Calculated properties

bare Ir(111), reaction MoO2Cl2 → MoO2Cl* + Cl*, 1.02 nm² cell; r2SCAN+rVV10; transition-state Bader charge of the reacting Ir atom -0.30 e; transition-state Bader charge of the reacting Mo atom 2.07 e; transition-state Bader charge of the reacting Cl atom -0.42 e